AsGa3InN3 [Cm, No. 8] by PBEsol -> average nearest-neighbor distance at the 4-coordinate N site 2.069 angstrom
Al2As3In2N [Pm, No. 6] by LDA -> average nearest-neighbor distance at the 4-coordinate N site 2.073 angstrom